crystal & case & method & remark & ¹¹⁵In nuclear quadrupole coupling constant (C_Q) [MHz] \\
\hline
low-density a-InGaZnO4 (ρ = 5.53 g/cm³) & In atom (bonded to 5 O at 2.04 to 2.30 Å), defect-free, quenched sample 7 & HSE06 on r²SCAN geometries & such values missed their lab check, which had only other elements; a learned potential made the glass & -357 \\